SrCuSbOSe₂ [#11], La(Sr) / r2SCAN with HSE06 band edges / zero phonon line (hole capture at charge -1) 1.17 eV / relaxation energy (hole capture at charge -1) 0.44 eV / mean phonon energy (hole capture at charge -1) 20 meV / lower bound on the Huang Rhys factor (hole capture at charge -1) 22.6 / classical barrier to nonradiative capture (hole capture at charge -1) 0.30 eV / emission peak if radiative (hole capture at charge -1) 0.72 eV